First-principles data

We ran PBE on Hf(Ta) (q = 0) in Ta3HfC4 (R-3m, No. 166) ((111) biaxial strain ε = +3%, 32-atom cell, relative to the pure elements) and found that its defect formation energy is -0.95 eV.

When V(Al) (q = 0) (site 2 of 3) in GaAl3O6 (Cm, No. 8) (pure-element reservoirs, 30-atom supercell) is calculated with MACE-MPA-0 (machine-learned potential), the defect formation energy is 12.41 eV.

When a neutral K vacancy (8-fold site) in K2PO3F (Pnma) (28-atom cell, from the pure elements) is calculated with AM05, the defect formation energy is 4.87 eV.

When V(Nb) (q = 0) in anti-NiAs-type NbN (36-atom host supercell, N-rich regime) is calculated with PET-MAD-S 1.6 (machine-learned potential), the defect formation energy is -0.86 eV.